Calculated properties

crystal & symmetry & system & functional & result \\
\hline
Sr2ZrTiO6 & I4/m & (100) surface, 11.2 Å film & B3LYP & electron affinity 2.38 eV \\
Zn$_{3}$Mn(0001) surface & P6$_{3}$/mmc & 8.7 Å thick layer & PBE & mean distance to the nearest neighbour 2.672 Å; distance between the film's outermost nuclei 6.747 Å; shortest distance between two atoms 2.656 Å \\
ordered GaP$_{0.4}$As$_{0.6}$(100) surface & Imm2 & 3.9 Å thick layer & PBEsol & surface energy 0.62 J/m² \\
Sn$_{4}$PbSe$_{5}$ & I4/mmm & As replacing Se ($\mathrm{As_{Se}}$) (next to 4 Pb and 2 Sn), 4% As doping & PBE & lattice constant a 4.313 Å; lattice constant c 30.23 Å; mean distance from the doped site to its 6 nearest neighbours 2.950 Å; change in volume per atom -0.112 % \\